InAl3As4 [P-43m, no. 215], vanadium-on-In substitution, an ordered alloy, with the pure elements as reservoirs
functional: r2SCAN with HSE06 band edges
remark: not checked against measurements
defect formation energy with EF halfway between the VBM and CBM: 0.70 eV
most stable charge state with the Fermi level at midgap: 0.00 e

zinc blende ZnO with S on 8.33% of the anion sites, stress-free, Zn48O44S4 cell
functional: LDA
remark: not checked against measurements
unit-cell parameter a: 4.553 Å

surface reaction HI(a) → H(a) + I(a) over Si-terminated Mo3Si(110) precovered by I at 6.7 per nm², 1.35 nm² cell
functional: harmonic transition-state theory on RPBE//rev-vdW-DF2
remark: any barrier to entering the layer is left out
log10 γ (reaction probability per gas-phase collision with the surface, no blocking by the layer, 300 °C): -10.4

R3m phase of InGaZnO4 with zirconium impurities occupying 4% of the indium lattice sites (4.9×10²⁰ per cm³), crystal with Ga and Zn in separate layers, periodic array of neutral dopants, at the undoped r2SCAN lattice, no spin-orbit coupling
functional: TASK on r2SCAN geometries
remark: not checked against measurements
average energy of the second-lowest Zr d state in the conduction band above the valence-band edge: 5.43 eV
bottom of the second-lowest Zr d level in the conduction band above the valence band edge: 5.35 eV
top of the second-lowest Zr d sub-band lying in the conduction band relative to the valence band maximum: 5.52 eV
occupation of the second-lowest conduction-band Zr d level: 0.0 %
on-site Zr contribution to the second-lowest Zr d state in the conduction band: 63 %

SiCl2SiCl3(ads) → SiCl3(ads) + SiCl2(ads) on C54-TiSi2(131), Si/Ti-terminated, Miller indices referred to axes a < b < c
functional: optB88-vdW//rev-vdW-DF2
remark: not checked against measurements
reaction energy for separately adsorbed reactants and products: -1.43 eV

BN [F-43m, no. 216], nearest-neighbor V_B–Si_B pair, in its lowest form at each charge
functional: HSE06
remark: not checked against measurements
E_f(strained) − E_f(unstrained) for q = -1 at EF = E_VBM, hydrostatic ΔV/V0 = -1.5%: 306 meV
E_f(strained) − E_f(unstrained) for q = -1 at EF = E_VBM, hydrostatic ΔV/V0 = +1.5%: -310 meV
change in defect formation energy at -2% biaxial strain in the (001) plane, most favorable orientation, charge state -1, Fermi level at the VBM: 368 meV
change in defect formation energy at +2% biaxial strain in the (001) plane, most favorable orientation, charge state -1, Fermi level at the VBM: -923 meV
strain-induced shift in formation energy for the lowest-energy defect orientation, uniaxial stress along [110], -1% strain, q = -1, EF = E_VBM: 12 meV
strain-induced shift in formation energy for the lowest-energy defect orientation, uniaxial stress along [110], +1% strain, q = -1, EF = E_VBM: -248 meV

bare InP(110), O atom (in H2O; bonded to 2 H, and to In of the surface; donating an H bond to O) of reacted H2O2 (split into O (on P) and H2O (on In)), coverage 0.68 per nm²
functional: PBEsol ΔSCF on r2SCAN+rVV10 geometries
remark: its lab check passed, but had no case like this; other products may be lower
BE(O 1s) relative to E_vac of the surface prior to adsorption (single-line experimental calibration): 537.51 eV

Ti2AlC [P6_3/mmc, no. 194], Rh_C
functional: r²SCAN
remark: not checked against measurements
defect formation energy of dissolved Rh, carbon chemical potential from diamond, Rh from its bulk: 4.94 eV

amorphous Ga2O3, O atom (bonded to 3 Ga; 2.67 Å from the defect) at an O vacancy with one H 3.0 Å away (charge -1; as H on metal; the missing O was bonded to 3 Ga; the metals nearest to the vacant site are Ga at 1.5 Å, Ga at 1.8 Å, Ga at 2.3 Å, Ga at 3.2 Å and Ga at 3.5 Å)
functional: LAK on r2SCAN geometries
remark: such values missed their lab check; a learned potential made the glass; metals trap two of the electrons
C_Q(¹⁷O): 6.24 MHz

amorphous-phase GeSe, one H2O molecule, at one cell's bottleneck, centred 1.98 Å from the nearest atom of the undisturbed glass, closest contact H to Se 2.06 Å
functional: r2SCAN+rVV10
remark: not checked against measurements; a learned potential made the glass; a lower path may be missing
bottleneck energy of the easiest permeation path through the glass, relative to the permeant in vacuum: 0.61 eV
ETS − E_min for diffusion (TS: highest point of the easiest path through the glass, min: lowest-energy site): 1.10 eV
ΔE_ZPE for the barrier to permeation: 0.06 eV

H-decorated V_O near the interface between the (100) face of orthorhombic Hf0.5Zr0.5O2 and amorphous SiO2, 5.7 Å into the amorphous SiO2 from interface 1
functional: HSE06
remark: one site in one model; this method missed its lab check
trap level Et(+1/0) referenced to EV of orthorhombic Hf0.5Zr0.5O2: 4.20 eV
trap level Et(0/-1) referenced to EV of orthorhombic Hf0.5Zr0.5O2: 5.17 eV

zero-bias junction of FE Hf0.5Zr0.5O2(001) (Pca2_1) with Ti-terminated TiN(111) on both sides, 8 cation planes thick, ordered alloy, rock-salt TiN strained to fit the film, abrupt single-domain model, polarization counted from cubic fluorite, with La in place of all the outermost cations and 1/2 O removed for each outermost cation at its top interface, at the top electrode
functional: LDA on r2SCAN+rVV10 geometries
remark: the same calculation in r2SCAN+rVV10 missed its lab check; sensitive to spin; includes any change in the interface's bonding
n-type SBH difference between polarization states (away from minus toward the electrode): 0.74 eV

amorphous HfO2 with 6.7 F/nm², ligand transfer F* + SiCl(CH3)3 → Cl* + SiF(CH3)3, which hands Cl to a top Hf atom (originally bonded to 5 F and 1 O), 1.19 nm² cell
functional: transition-state theory on r2SCAN+rVV10
remark: this method missed its lab check on barriers; one patch of a glass that a learned potential made; the barrier may be largely the molecule's release from another site; the surface is metastable, as it has a lower form
log10 of the surface reaction rate constant in s⁻¹ at 150 °C, from the adsorbed state: 0.4
log10 of the surface reaction rate constant in s⁻¹ at 250 °C, from the adsorbed state: 2.7
log10 of the surface reaction rate constant in s⁻¹ at 350 °C, from the adsorbed state: 4.2

the reaction ZrF2* + H* → ZrF* + HF* on Al-terminated D023-ZrAl3(110)
functional: RPBE//rev-vdW-DF2
remark: this method puts whole depositions too far uphill
reaction energy for separately adsorbed reactants and products: 1.84 eV

In-Ga-Zn oxide (amorphous, 2:1:3 metal atomic ratio), O atom (bonded to 2 In and 2 Zn; 2.58 Å from the defect) at an O vacancy holding one H (charge -1; as H on metal; the missing O was bonded to 3 In and 1 Zn; nearest metals In at 2.0 Å, In at 2.1 Å, Zn at 2.4 Å, Zn at 3.2 Å and Zn at 3.2 Å)
functional: r²SCAN
remark: such values missed their lab check; a learned potential made the glass; it may ionize in a larger cell; metals trap two of the electrons, and in HSE06 such forms are almost never as stable as charge +1; includes a lasting rearrangement of the glass
C_Q(¹⁷O): -3.61 MHz
EFG tensor asymmetry: 0.56

one Nb atom on free-standing monolayer 1H-MoSe2 with O in place of one Se of the upper face, where it lands from above
functional: r2SCAN+rVV10
remark: this method missed its lab check
out-of-plane position relative to the sheet center plane: 2.38 Å

Ge4Se3S [P-1], B on S's site, an ordered alloy
functional: HSE06
closest boron–selenium distance, charge state +3: 2.03 Å
B dopant offset from the lattice site at q = +3: 1.96 Å

perovskite-phase SrZrO3 with La occupying 1 of the Sr sites and N occupying 1 of the O sites in 8 formula units, lowest arrangement found, stress-free, space group Pm, pseudocubic axes a ≤ b ≤ c
functional: GGA-PBEsol
remark: not checked against measurements
cell parameter a: 4.087 Å
cell length b: 4.091 Å
unit cell parameter c: 4.098 Å
Vf.u.: 68.50 Å³
average inter-octahedral bond angle at the shared anions: 154.1 degrees
maximum deviation of the cell angles from 90°: 0.7 degrees

NbAl3 [I4/mmm, no. 139], P trapped at a vacancy of Al, the lowest of the inequivalent Al sites, P next to 8 Al and 4 Nb, including the vacancy's formation, P taken from P2 gas, removed Al referred to the pure element
functional: RPBE on rescaled r2SCAN geometries
remark: not checked against measurements
heat of solution without zero-point correction: 0.10 eV
E_sol incl. r2SCAN ZPE: 0.12 eV

the reaction Ti(N(CH3)2)2Cl2* → Ti(N(CH3)2)Cl2* + N(CH3)2* on Si/Ti-terminated Ti5Si3(0001)
functional: rev-vdW-DF2
remark: this method missed its lab check; the program warned about an electronic state; the barrier may be far too high, as the path may not begin at the reactant's lowest pose; it probably has a faster way to split
activation barrier relative to the adsorbed reactant: 0.53 eV
energy of the activated complex relative to the reactant in the gas phase: -2.86 eV

zinc-blende InAs [F-43m], Ni on In's site, neutral, 3 unpaired electrons
functional: r2SCAN + T-matrix and Boltzmann transport
remark: this method missed its lab check; leaves out scattering by the defect's spin or reorientation; the change in the bonds probably reaches beyond the atoms calculated; the host's gap nearly or wholly closes in this functional
κL at room temperature with 1 × 10¹⁷ defects/cm³: 24.2 W/mK
lattice thermal conductivity (LTC) with 1 × 10^18 defects/cm^3 at room temperature: 24.0 W/mK
lattice heat conductivity for 1 × 10¹⁹ defects per cubic centimeter at room temperature: 22.9 W/mK
kph (300 K, defect conc. 1e20 cm⁻³): 17.0 W/mK
κ_lat(300 K) at a defect concentration of 1×10²¹ cm⁻³: 7.94 W/mK

a-InGaZnO4 model prepared by cooling at 270 K/ps, metal atom (of those within 4 Å) whose 1s level changes most at interstitial H (charge +1)
functional: r²SCAN
remark: such values missed their lab check; a learned potential made the glass; some sites include a lasting rearrangement of the glass
magnitude of the ⁶⁷Zn quadrupole coupling constant C_Q, averaged over 13 sites where the metal is Zn: 33.5 MHz
minimum absolute nuclear quadrupole coupling constant C_Q of zinc-67 among 13 sites where that atom is zinc: 16.1 MHz
greatest magnitude of C_Q = e²qQ/h for ⁶⁷Zn among 13 sites where the species is Zn: 52.2 MHz
1σ spread in the magnitude of C_Q(⁶⁷Zn) across 13 Zn sites: 12.2 MHz
size of the quadrupole coupling C_Q of ⁶⁷Zn, mean over the 8 sites where it's bonded to 4 O: 28.2 MHz

Mg diffusion along the (10-12)[1-210] symmetric tilt grain boundary in hcp Ru
functional: RPBE
remark: the same calculation in r2SCAN missed its lab check; may depend on the cell's width
migration activation energy Em of interstitial(cy) Mg parallel to [10-1-1]: 2.89 eV

ScAl [Pm-3m, no. 221], Mo_Al
functional: RPBE on r2SCAN geometries
remark: not checked against measurements
dissolution energy of Mo with elemental bulk Mo and Al as reference states: 0.08 eV

bare Rh(111), P atom (bonded to 3 Cl, and to Rh of the surface) of intact adsorbed PCl3, coverage 1.01 per nm²
functional: r2SCAN on r2SCAN+rVV10 geometries
remark: at best metastable, as a reacted form is lower
Bader atomic charge q(P) in the electronic ground state: 1.54 e
Bader charge of P with the core hole (hole charge included): 0.65 e
extra electrons in the adsorbate's Bader volumes with the core hole relative to the ground state (overestimate of charge transfer): 1.16

shorted metal-ferroelectric-metal structure of Pca2_1 Hf0.5Zr0.5O2(001) with Mo(110) as top and bottom electrodes, 8 cation planes thick, ordered alloy, bcc Mo strained to fit the film, abrupt single-domain model, polarization counted from cubic fluorite, with Ru in place of the metal of the electrode's first plane at its top interface
functional: TASK on r2SCAN+rVV10 geometries
remark: not checked against measurements; an electrode reconstructed; such voltages were far off in lab checks, mostly with the wrong sign
built-in voltage Vbi (top minus bottom electron barrier, D = 0): 0.63 V

otherwise clean GaAs(110) surface, reaction H* + H* → H2(g) (recombinative desorption) at two bonded surface atoms (Ga-H and N-H), 1.35 nm² cell
functional: transition-state theory on HSE06-D3(BJ)//r2SCAN+rVV10
remark: r2SCAN+rVV10 missed its lab check on barriers
decadic logarithm of the kinetic constant for passing over the barrier, k in s⁻¹, at 400 °C: -1.1
decadic logarithm of the kinetic constant for passing over the barrier, k in s⁻¹, at 550 °C: 1.5
decadic logarithm of the kinetic constant for passing over the barrier, k in s⁻¹, at 700 °C: 3.4

clean (111) surface of aluminum, Si atom (bonded to Cl and Si, and to Al of the surface) of intact adsorbed Si2Cl6, coverage 0.91 per nm²
functional: r2SCAN ΔSCF on r2SCAN+rVV10 geometries
remark: not checked against measurements; partly dissociated, with a bond stretched by over 18%; at best metastable, as a reacted form is lower
vacuum-referenced Si 2p3/2 binding-energy shift (work function of the adsorbate-free surface added) vs. gas-phase Si2Cl6 (Si bonded to 3 Cl and Si): -4.05 eV
ΔBE_initial(Si 2p3/2) vs Si bonded to 3 Cl and Si in gas-phase Si2Cl6 (adsorbate-free surface WF added): -1.49 eV
Si 2p3/2 binding-energy shift due to final-state screening (relative to Si with bonds to 3 Cl and Si in Si2Cl6 vapour, after adding the adsorbate-free surface's work function): -2.56 eV

amorphous HfOF2 model, ligand transfer F* + Si(CH3)4 → CH3* + SiF(CH3)3, which hands CH3 to a top Hf atom (originally bonded to 6 F), 1.39 nm² cell
functional: r2SCAN+rVV10
remark: one site of one small amorphous model
equilibrium length of the newly formed C-Hf bond in the optimized product structure: 2.16 Å

Sn/Nb(110) (single adatom)
functional: transition-state theory on RPBE with r2SCAN+rVV10's prefactor
remark: the same calculation in r2SCAN+rVV10 missed its lab check on barriers
jump rate per path along the easiest diffusion direction at 25 °C: 1.8e+08 s⁻¹
jump rate per path along the easiest diffusion direction at 100 °C: 1.1e+09 s⁻¹
jump rate per path along the easiest diffusion direction at 250 °C: 8.7e+09 s⁻¹
jump rate per path along the easiest diffusion direction at 400 °C: 2.7e+10 s⁻¹

single Cr atom adsorbed on the pristine β-Mo2N(001) surface
functional: rev-vdW-DF2
remark: the same calculation in r2SCAN+rVV10 missed its lab check on metal adatoms
adatom binding energy relative to the free atom (negative = bound): -2.645 eV

TaC [Fm-3m, no. 225], migration of the Be interstitial
functional: r²SCAN
net Bader charge of the Be atom in the transition state: 1.55 e
μ(Be) at the transition state: 0 μ_B
relaxation volume at the saddle point: 11.0 Å³
d_min(Be-C) at the TS: 1.62 Å
d_min(Be-Ta) at the TS: 2.04 Å